DFT results

| compound | case | functional | remark | C_Q(⁶⁷Zn) [MHz] |
|---|---|---|---|---|
| In-Ga-Zn oxide (amorphous, 1:1:2 metal atomic ratio) | Zn atom (bonded to 4 O; 2.59 Å from the defect) at interstitial H (charge +1; as a hydroxyl; nearest metals Zn at 2.4 Å, Zn at 2.6 Å, Zn at 2.8 Å, Ga at 2.9 Å and In at 3.0 Å) | HSE06 on r2SCAN geometries | such values missed their lab check; a learned potential made the glass; includes a lasting rearrangement of the glass | 18.4 |
| amorphous In-Ga-Zn oxide (In:Ga:Zn = 1:3:6) | Zn atom (bonded to 4 O; 3.79 Å from the defect) at an O vacancy holding two H (charge +2; as one H on metal and a hydroxyl; the missing O was bonded to 1 Ga and 3 Zn; nearest metals Ga at 1.6 Å, Zn at 2.1 Å, Zn at 2.1 Å, Zn at 2.6 Å and In at 3.4 Å) | LAK on r2SCAN geometries | such values missed their lab check; a learned potential made the glass | 14.2 |